- gaseous V(BCl2O)Cl4: ωB97X-D3(BJ) electric dipole moment 0.88 D
- gaseous Sn(CH3)2I2: ωB97X-D3(BJ) electric dipole moment 3.06 D
- gaseous C2H9B3Cl2N4 (SMILES CN(C)B1NB(Cl)NB(Cl)N1), from the crystal with space group P-1, 4 formula units per primitive cell: rev-vdW-DF2 electric dipole moment 3.70 D, lowest harmonic vibrational frequency 4 1/cm, mean bond length ⟨d(B–Cl)⟩ 1.785 Å, mean bond length ⟨d(B–N)⟩ 1.432 Å
- gaseous Hf(OMe)4(SMe2), name: (dimethyl sulfide)tetramethoxohafnium: ωB97M-V without VV10//ωB97X-D3(BJ) electric dipole moment 1.77 D